DFT results

Crystal	Space group	Functional	Result
Y₃PdZn₃	Imm2, No. 44	r2SCAN	shortest Pd–Zn bond length 2.53 angstrom; smallest zinc–zinc separation d_min 2.57 angstrom; shortest Y–Pd bond length 2.91 angstrom; shortest Y–Zn bond length 2.98 angstrom
YAgCl₄	P2/m, No. 10	r2SCAN+rVV10	shortest Y–Cl bond length 2.61 angstrom; shortest Ag–Cl bond length 2.70 angstrom
Ba₂AgSb	Fm3̄m, No. 225	r2SCAN+rVV10	shortest Ba–Ag bond length 3.58 angstrom; shortest Ba–Sb bond length 3.58 angstrom
RbNiPaS₃	Cmcm, No. 63	r2SCAN	shortest Ni–S bond length 2.26 angstrom; shortest Pa–S bond length 2.65 angstrom; shortest Rb–S bond length 3.33 angstrom